Simulation summary

- tetragonal RhFeBaP2 (I-4m2, No. 119): DFT (LDA) volume per atom 18.0 A^3/atom
- rhombohedral In5N2AsSb2 (R3m, No. 160): HISS volume per atom 24.5 A^3/atom
- trigonal ordered CuGa0.5Al0.5O2 (P-3m1, No. 164), at p = 4 GPa: DFT-PBEsol volume per atom 10.2 A^3/atom
- orthorhombic Zr4CN (Cmmm, No. 65), biaxially strained by +1% in the (010) plane: DFT-HSE06 volume per atom 16.7 A^3/atom